{"compound": "tin-doped InAs (F-43m) with a dopant concentration of 5.6×10²⁰ atoms/cm³ (3.12% of the arsenic replaced)", "system": "without spin-orbit coupling, r2SCAN+rVV10 cell size and shape kept as before doping, periodically spaced neutral dopants", "method": "DFT-r2SCAN", "remark": "the same calculation in HSE06 missed its lab check", "calculated change in the band gap (undoped host with as many holes in jellium) [eV]": 0.010, "rise of the absorption edge (undoped host with as many holes in jellium) [eV]": 0.405, "optical effective mass (undoped host with as many holes in jellium) [m_e]": 0.476, "unscreened plasma energy (undoped host with as many holes in jellium) [eV]": 1.27}
{"compound": "cubic ZnS:Cl (F-43m) with Cl_S on 3.12% of S sites, 8.0×10²⁰ cm⁻³", "system": "periodic dopants in charge state q = 0, undoped lattice parameters from r2SCAN, w/o SOC", "method": "TASK on r²SCAN geometries", "remark": "the same calculation in HSE06 missed its lab check", "calculated change in the band gap (undoped host with as many electrons in jellium) [eV]": -0.052}
{"compound": "heavily tellurium-doped BP (F-43m, 1.3×10²¹ dopant atoms/cm³ on 3.12% of the phosphorus sites)", "system": "periodic dopants in charge state q = 0, undoped lattice parameters from r2SCAN, w/o SOC", "method": "TASK on r²SCAN geometries", "remark": "the same calculation in HSE06 missed its lab check", "calculated change in the band gap (undoped host with as many electrons in jellium) [eV]": -0.019, "optical effective mass (undoped host with as many electrons in jellium) [m_e]": 0.386, "unscreened plasma energy (undoped host with as many electrons in jellium) [eV]": 2.19}
{"compound": "phosphorus-doped CdTe (F-43m) with a dopant concentration of 2.3×10²⁰ atoms/cm³ (1.56% of the tellurium replaced)", "system": "without spin-orbit coupling, r2SCAN+rVV10 cell size and shape kept as before doping, periodically spaced neutral dopants", "method": "LAK on r²SCAN geometries", "remark": "the same calculation in HSE06 missed its lab check", "calculated change in the band gap (undoped host with as many holes in jellium) [eV]": 0.003, "rise of the absorption edge (undoped host with as many holes in jellium) [eV]": 0.167, "optical effective mass (undoped host with as many holes in jellium) [m_e]": 0.605, "unscreened plasma energy (undoped host with as many holes in jellium) [eV]": 0.717}